Formula  Symmetry  Case  lab value  Functional  Remark  Result
ScGa2AlN4  P3m1  ε_biax = +3.6% in the (0001) plane  -  PBE  -  lattice constant a 3.384 angstrom; cell length c 10.29 angstrom; mass density 4.354 g/cm³; mean nearest-neighbour distance 1.981 angstrom; shortest N nearest-neighbour distance 1.887 angstrom; maximum first-shell bond length around nitrogen 2.153 angstrom
ZrTi2Hf2N5  R3m  -  -  r²SCAN  -  electronic DOS in a window of about ±0.2 eV centered on the Fermi energy 0.343 states/eV per atom
NdCrCo3C  P6/mmm  -  -  PBE  -  lattice constant a 5.115 angstrom; cell length c 6.796 angstrom
VSiC2  P63mc  -  -  PBE  -  formation energy per atom 0.07 eV atom⁻¹
In2PAs  R3m  -  -  PET-OMat-S (machine-learned potential)  -  formation energy per atom -0.23 eV atom⁻¹
RuNiCu2  Cm  ε_biax = -2% in the (100) plane  -  PBE  -  maximum first-shell bond length around nickel 2.664 angstrom; ε⊥ (normal to the (100) plane) 1.505 %
PdNi3  Cmmm  -1.2% biaxial strain in the (100) plane  -  PBEsol  -  lattice constant a 5.121 angstrom; unit cell dimension b 7.014 angstrom; cell length c 2.542 angstrom; mass density 10.28 g/cm³; mean nearest-neighbour distance 2.516 angstrom; shortest Pd nearest-neighbour distance 2.516 angstrom
MnFePd3Co3  P2/m  -  -  MACE-MPA-0 (machine-learned potential)  without LO-TO splitting  ω_max(Γ) 226 cm-1
W3NbGeSi7  I4mm  -  -  PBEsol  -  formation energy per atom -0.42 eV atom⁻¹
VSn3S8  -  2D sheet, biaxial in-plane strain ε = +3%  -  RPBE  doubtful: the cells may be in different spin or electronic states, so their differences needn't come from the stated change  workfunction 6.22 eV
AuCu3Sn4  P2/m  at 3 GPa  -  PBE  -  volume per atom 19.8 A^3/atom
rock-salt NaBr  Fm-3m  -  electronic permittivity 2.6 (table mostly at 300 K), refractive index 1.6412 (B1, at 589 nm)  PBE  -  mean electronic dielectric constant ε∞ 2.840; mean long-wavelength refractive index 1.685; birefringence (ne − no) 0.000
TaMo3As4  Cmc21  +6.75% shear strain between [001] and [010]  -  vdW-DF-cx  -  electronic DOS in a window of about ±0.4 eV centered on the Fermi energy 0.598 states/eV per atom
NiRu  P4/mmm  -  -  r²SCAN  -  electronic DOS in a window of about ±0.2 eV centered on the Fermi energy 1.181 states/eV per atom; Fermi velocity averaged over the Fermi surface 4.282 10⁵ m/s
Ga3NPAs  Imm2  -  -  rSCAN  doubtful: it includes the strain energy of another functional's geometry  formation energy per atom -0.29 eV atom⁻¹
NbTa  P4/mmm  -  -  PBE  without LO-TO splitting  ω_max(Γ) 183 cm-1